Computed values

Ca15Rh(O2)16 (I4/mmm) by PBE0 (remark: the magnetic order is undecided) → largest local moment 2.17 Bohr magnetons, saturation magnetisation μ_0M_s 0.06 T
Ba2BeIn2Se6 (Cc), (2 0 1) surface plane by r²SCAN+rVV10 (remark: perhaps lowered by a distortion) → γ_surf 0.45 J/m^2
CuMnTeO6 (C2) by r²SCAN+U (remark: the magnetic order is undecided) → largest local moment 2.57 Bohr magnetons, saturation magnetisation μ_0M_s 0.24 T, ferromagnetic stabilization energy relative to the lowest competing magnetic order -17 meV per magnetic atom
Ca4Cu3Ga (Pm) by DFT-r2SCAN → total magnetic moment per atom 0.00 Bohr magnetons per atom